| compound | symmetry | case | functional | remark | m_e* [m0] | experimental value |
|---|---|---|---|---|---|---|
| Ge₂SSe | - | freestanding sheet, +2% biaxial strain in its plane | PBE | doubtful | 0.22 | - |
| Cs₄PdNiAs₄ | C2/m, no. 12 | - | PBEsol | - | 0.63 | - |
| Sr2ScTaO6 | P4/mmm | +1.8% shear strain between [110] and [001] | PBEsol | doubtful | 0.43 | - |
| LaLuY₂O₆ | Pm, no. 6 | -3% uniaxial strain along [010], other dimensions held | LAK | - | 1.19 | - |
| ferroelectric orthorhombic zirconium dioxide | - | -0.5% biaxial strain in the (001) plane | r²SCAN | doubtful | 1.30 | - |
| LiCuHgI₄ | P222, no. 16 | - | optB88-vdW+U | doubtful | 0.22 | - |
| Lu₂InGaO₆ | P3̄m1, no. 164 | - | vdW-DF-C09 | - | 0.21 | - |
| Ag₃AsSe₃ | R3c, no. 161 | at 1.5 GPa | PBEsol | doubtful: the gap is so narrow that the bands may be inverted | 0.43 | - |
| CdZnW₂O₈ | P2, no. 3 | - | vdW-DF-cx | - | 1.88 | - |
| B₂NP | Cm, no. 8 | -1.5% biaxial strain in the (001) plane | PBE | - | 0.48 | - |
| lithium niobate (LiNbO₃) | C2/m, no. 12 | - | PBEsol | doubtful | 1.38 | - |
| HfZr₃O₈ | Pmmm, no. 47 | at 9 GPa | optB88-vdW | - | 0.80 | - |
| PbCdSe₂ | R3̄m, no. 166 | - | r²SCAN | - | 0.20 | - |
| ScAlN₂ | Pna2₁, no. 33 | - | optB88-vdW | - | 1.45 | - |
| Pb2MgS2Se | P3m1 | - | revPBE | - | 0.28 | - |
| Cd₃ZnSe₄ | Cm, no. 8 | +2% biaxial strain in the (010) plane | PBEsol | - | 0.06 | - |
| rhombohedral BTO | R3m, no. 160 | -0.8% biaxial strain in the (10-10) plane | SCAN | - | 1.17 | unstrained BaTiO3 (P4mm): electron mass 6.5 m_e |
| SrCaPCl | P4/mmm, no. 123 | - | rSCAN | - | 0.21 | - |
| tetragonal PTO | P4mm, no. 99 | +1.6% biaxial strain in the (110) plane, other dimensions held | LDA | doubtful | 0.76 | - |
| zinc pyroarsenate (Zn₂As₂O₇) | C2/m, no. 12 | -1.2% biaxial strain in the (010) plane | PBE | - | 0.27 | - |
| rock-salt strontium sulfide | - | +3% uniaxial strain along [001] | WC | doubtful | 0.40 | - |
| SnSi5C6 | P3m1 | -2.4% biaxial strain in the (0001) plane | PBE+D3 | - | 0.58 | - |
| LiNbO3-type ZnGeO3 | R3c | -2% biaxial strain in the (0001) plane | PBEsol | - | 0.24 | - |
| KLaTi₂O₆ | Amm2, no. 38 | +2.4% shear strain between [001] and [100] | r2SCAN+rVV10 | - | 1.01 | - |